Q: What does HSE06 on r2SCAN geometries give for a Zn atom (bonded to 4 O at 1.86 to 2.15 Å) in a-InGaZnO (In:Ga:Zn = 1:3:2) (defect-free, quenched sample 1) (remark: such values missed their lab check; a learned potential made the glass; the sign means little, as η is near 1)?
A: The ⁶⁷Zn NQCC (C_Q) is -25.4 MHz.

Task: estimate the LAK on r2SCAN geometries result for a Zn atom (bonded to 4 O at 1.90 to 2.08 Å) in a-InGaZnO₄ (low density, 5.24 g/cc) (defect-free, quenched sample 7) (remark: such values missed their lab check; a learned potential made the glass; the sign means little, as η is near 1).
Answer: ⁶⁷Zn NQCC (C_Q) -20.3 MHz

Task: estimate the LAK on r2SCAN geometries result for a Zn atom (bonded to 4 O; to 5 O without the defect; 3.01 Å from the defect) at interstitial H (charge -1; as H on metal; nearest metals Zn at 1.7 Å, Zn at 1.7 Å, In at 2.6 Å, Zn at 2.8 Å and Zn at 3.0 Å) in a-InZnO (In:Zn = 1:3) (remark: such values missed their lab check; a learned potential made the glass; usually not the lowest form at this charge; includes a lasting rearrangement of the glass).
Answer: ⁶⁷Zn NQCC (C_Q) 31.2 MHz

Task: estimate the HSE06 on r2SCAN geometries result for a Zn atom (bonded to 4 O; 3.88 Å from the defect) at interstitial H (charge -1; as H on metal; nearest metals Zn at 1.6 Å, Ga at 1.8 Å, In at 3.0 Å, In at 3.2 Å and Zn at 3.3 Å) in a-InGaZnO (In:Ga:Zn = 2:1:1) (remark: such values missed their lab check; a learned potential made the glass; usually not the lowest form at this charge).
Answer: ⁶⁷Zn NQCC (C_Q) -15.8 MHz

Task: estimate the LAK on r2SCAN geometries result for a Zn atom (bonded to 4 O; 3.37 Å from the defect) at an O vacancy holding one H (charge +1; as H on metal; the missing O was bonded to 3 In and 1 Zn; nearest metals Zn at 1.9 Å, In at 2.2 Å, In at 2.6 Å, In at 2.7 Å and Zn at 2.7 Å) in amorphous In-Zn oxide (In:Zn = 1:1) (remark: such values missed their lab check; a learned potential made the glass).
Answer: ⁶⁷Zn NQCC (C_Q) -28.5 MHz

Q: What does LAK on r2SCAN geometries give for a Zn atom (bonded to 5 O; to 4 O without the defect; 2.38 Å from the defect) at interstitial H (charge -1; as a hydroxyl; nearest metals In at 2.2 Å, Zn at 2.4 Å, Zn at 2.5 Å, In at 2.5 Å and In at 2.9 Å) in amorphous In-Ga-Zn oxide (In:Ga:Zn = 5:1:6) (remark: such values missed their lab check; a learned potential made the glass; metals trap two of the electrons, and in HSE06 such forms are almost never as stable as charge +1; includes a lasting rearrangement of the glass)?
A: The ⁶⁷Zn NQCC (C_Q) is 15.7 MHz.

Task: estimate the HSE06 on r2SCAN geometries result for a Zn atom (bonded to 3 O; to 4 O without the defect; 1.78 Å from the defect) at an O vacancy (charge 0; the missing O was bonded to 1 In, 2 Ga and 1 Zn; nearest metals Ga at 1.6 Å, Ga at 1.7 Å, Zn at 1.8 Å, In at 2.8 Å and Ga at 3.2 Å) in amorphous In-Ga-Zn oxide (In:Ga:Zn = 1:3:6) (remark: such values missed their lab check; a learned potential made the glass).
Answer: ⁶⁷Zn NQCC (C_Q) 23.2 MHz

Q: What does r2SCAN give for a Zn atom (bonded to 4 O at 1.96 to 2.08 Å) in a-InGaZnO (In:Ga:Zn = 4:2:3) (defect-free, quenched sample 5) (remark: such values missed their lab check; a learned potential made the glass)?
A: The ⁶⁷Zn NQCC (C_Q) is -19.5 MHz and the electric-field-gradient (EFG) asymmetry η is 0.48.

Task: estimate the HSE06 on r2SCAN geometries result for a Zn atom (bonded to 4 O; 3.76 Å from the defect) at an O vacancy holding one H (charge +1; as H on metal; the missing O was bonded to 1 Ga and 3 Zn; nearest metals Ga at 1.7 Å, Zn at 1.9 Å, Zn at 2.5 Å, Zn at 2.6 Å and Zn at 3.2 Å) in a-InGaZnO (In:Ga:Zn = 1:1:4) (remark: such values missed their lab check; a learned potential made the glass; includes a lasting rearrangement of the glass).
Answer: ⁶⁷Zn NQCC (C_Q) 26.7 MHz

Task: estimate the r2SCAN result for a Zn atom (bonded to 3 O and 1 H; to 4 O without the defect; 1.83 Å from the defect) at an O vacancy holding two H (charge 0; as two H on metals; the missing O was bonded to 2 Ga and 2 Zn; nearest metals Ga at 1.9 Å, Zn at 2.3 Å, Zn at 2.7 Å, Zn at 3.0 Å and Ga at 3.0 Å) in amorphous Ga-Zn oxide (Ga:Zn = 1:1) (remark: such values missed their lab check; a learned potential made the glass).
Answer: ⁶⁷Zn NQCC (C_Q) 24.8 MHz and electric-field-gradient (EFG) asymmetry η 0.28

Q: What does r2SCAN give for a Zn atom (bonded to 4 O at 1.96 to 2.07 Å) in a-InGaZnO (In:Ga:Zn = 3:1:2) (defect-free, quenched sample 3) (remark: such values missed their lab check; a learned potential made the glass)?
A: The ⁶⁷Zn NQCC (C_Q) is 19.2 MHz and the electric-field-gradient (EFG) asymmetry η is 0.78.

Task: estimate the LAK on r2SCAN geometries result for a Zn atom (bonded to 4 O; 3.88 Å from the defect) at an O vacancy holding two H (charge +2; as one H on metal and a hydroxyl; the missing O was bonded to 2 In and 2 Zn; nearest metals Zn at 1.8 Å, In at 2.1 Å, In at 2.4 Å, Zn at 3.0 Å and Ga at 3.4 Å) in a-InGaZnO (In:Ga:Zn = 1:1:2) (remark: such values missed their lab check; a learned potential made the glass).
Answer: ⁶⁷Zn NQCC (C_Q) -4.9 MHz